orthorhombic nickel monogermanide, -3% biaxial strain in the (001) plane, other dimensions held by r²SCAN => lowest zone-center optical phonon frequency (negative if imaginary) 113.2 cm-1
triclinic C2FNO (P-1) by HSE06+D3 => lowest zone-center optical phonon frequency (negative if imaginary) -25.12 cm-1